* Mo3Mn5 (P4/mmm): r2SCAN (remark: doubtful) near-Fermi-level density of states (DOS, window half-width ≈ 0.2 eV) 0.951 states/eV per atom, near-E_F spin polarization -15.67 %, max. atomic spin moment m_s 3.388 μ_B
* MnPdSeS3 (Cm), same cell size and shape as MnNiSeS3: LDA near-Fermi-level density of states (DOS, window half-width ≈ 0.2 eV) 0.445 states/eV per atom, near-E_F spin polarization -27.41 %, max. atomic spin moment m_s 2.453 μ_B
* Cs3TaO4 (Imm2): HSE06+BSE electron–hole binding energy of the lowest direct excitonic state 0.808 eV, 589 nm refractive index with excitonic contributions included 1.798
* Ru2CoPt4Cu (P4/mmm): HSE06 net spin moment 1.02 μ_B/atom
* PbCo2F6 (P-31m): AM05 net spin moment 0.67 μ_B/atom
* TiMo8 (I4/mmm): PET-OMat-S (machine-learned potential) arithmetic mean of the Voigt and Reuss shear moduli 97.61 GPa, Hill-averaged Young's modulus 256.9 GPa, elastic tensor component C11 401.5 GPa, elastic tensor component C12 148.0 GPa, elastic tensor component C13 146.4 GPa, elastic tensor component C33 411.7 GPa
* Rh5InAl4 (P4/mmm): r²SCAN+SOC E_form -1.03 eV/atom
* Ru2Co3PtAl6 (P4/mmm): BLYP net spin moment 0.04 μ_B/atom
* Ge4Se3Te (Pm), uniaxial ε_[010] = +1.6%, ε_⊥ = 0: rev-vdW-DF2 hole effective mass m_h* harmonically averaged over directions 0.388 m₀, energy relative to the unstrained structure 1.489 meV atom⁻¹, uniaxial stress (tension positive) 1.264 GPa
* KTlCa2Br6 (R3), same cell size and shape as KTlPb2Br6: r2SCAN median optical excitation energy 8.101 eV
* ZrPd2NiGe2 (P-4m2): OFR2 near-Fermi-level density of states (DOS, window half-width ≈ 0.2 eV) 0.778 states/eV per atom
* Zr2RuSi3 (P63/mmc): HISS near-Fermi-level density of states (DOS, window half-width ≈ 0.4 eV) 0.434 states/eV per atom